DFT results

When ReW2O9 [No. 65] is calculated with DFT (LDA) (remark: doubtful), the density of states within about 0.4 eV of the Fermi energy is 0.151 states/eV per atom. When Ga2NAs [No. 6] (on the lattice of Ga2NP) is calculated with DFT (LDA), the density of states within about 0.4 eV of the Fermi energy is 0.083 states/eV per atom. When rutile WO2 is calculated with DFT (LDA) (remark: doubtful), the density of states within about 0.4 eV of the Fermi energy is 0.259 states/eV per atom. We ran DFT-PBEsol on Pb3ZrNb2O9 [Pm] and found that its density of states within about 0.4 eV of the Fermi energy is 0.294 states/eV per atom. We ran rev-vdW-DF2 on Ru2Sr3S7 [No. 12] (at 1 GPa) (remark: doubtful) and found that its density of states within about 0.4 eV of the Fermi energy is 0.502 states/eV per atom. When TiCrCN [No. 8] (+2.4% biaxial strain in the (001) plane, other dimensions held) is calculated with DFT (LDA), the density of states within about 0.4 eV of the Fermi energy is 0.502 states/eV per atom and the highest spin moment of any atom is 1.654 Bohr magnetons. When Sn [Pm-3m] is calculated with r2SCAN+SOC (remark: doubtful), the density of states within about 0.4 eV of the Fermi energy is 0.480 states/eV per atom. We ran PBE+D3(BJ) on WMo3Te8 [Pm] (+2% uniaxial strain along [010]) and found that its density of states within about 0.4 eV of the Fermi energy is 0.346 states/eV per atom, its elastic strain energy is 3.390 meV atom⁻¹ and its uniaxial tensile stress (negative in compression) is 1.982 GPa. When SnCdCu2O4 [No. 149] is calculated with DFT (LDA), the density of states within about 0.4 eV of the Fermi energy is 0.171 states/eV per atom. When Al8TaTi3 [No. 44] is calculated with DFT-PBE, the density of states within about 0.4 eV of the Fermi energy is 0.466 states/eV per atom. When Pt2Ni2GeSi3 [No. 6] (at 2.5 GPa) is calculated with DFT-PBEsol, the density of states within about 0.4 eV of the Fermi energy is 0.277 states/eV per atom. When MoNb3Se8 [No. 25] is calculated with DFT (LDA) (remark: doubtful: the k-mesh, or the interpolation on it, may be too coarse), the density of states within about 0.4 eV of the Fermi energy is 0.630 states/eV per atom.